DFT results

Ca₂Pd₃AuSb₄ (space group P4̄m2) by DFT-r2SCAN => field gradient Vzz (Ca) 0.64 ×10²¹ V/m², field gradient's asymmetry (Ca) 0.45, quadrupole coupling size (Ca) 0.630 MHz, highest NQR line (Ca) 0.132 MHz
β-strontium aluminate (space group P6₃) by DFT-r2SCAN => electron mass (in the ab plane) 0.44 m_e, electron mass (along c) 0.44 m_e
Ba2Ag12Al5 (space group R-3m) by DFT-r2SCAN => states at the Fermi level 0.36 per eV per atom
YZnGe (space group P6₃/mmc) by DFT-r2SCAN => shear modulus 61.8 GPa, Young's modulus 149 GPa, Poisson ratio 0.21, density 6.24 g/cm³, hydrostatic bulk modulus 83.0 GPa, universal anisotropy index 0.28